Calculated properties

According to r²SCAN, Mn2CoGe (Imm2) has a states at the Fermi level per eV per atom of its element (Mn 3d) of 0.57, a states at the Fermi level per eV per atom of its element (Co 3d) of 0.51, a states at the Fermi level per eV per atom of its element (Ge 4s) of 0.054 and a states at the Fermi level per eV per atom of its element (Ge 4p) of 0.25.
According to r²SCAN, iron ruthenium iridium germanide (FeRuIrGe) (F-43m) has an electrons per atom (filled shells, Ge 4s) of 1.3, a band centre from the Fermi level (filled shells, Ge 4s) of -10.91 eV, an electrons per atom (filled shells, Ge 4p) of 2.9 and a band centre from the Fermi level (filled shells, Ge 4p) of -5.70 eV.
At the r2SCAN+U+rVV10 shifted to the HSE06 gap level, C8H18N2O12Se2V2 (P-1) shows a refractive index at 589 nm (at 35° from a) of 1.66, a refractive index at 589 nm (at 48° from c) of 1.70 and a refractive index at 589 nm (at 43° from c) of 1.80.
At the r2SCAN+rVV10 shifted to the HSE06 gap level, sodium calcium protactinium sulfide (NaCaPaS4) (Imma) shows a refractive index at 589 nm (along a) of 2.15, a refractive index at 589 nm (along b) of 2.38 and a refractive index at 589 nm (along c) of 2.37.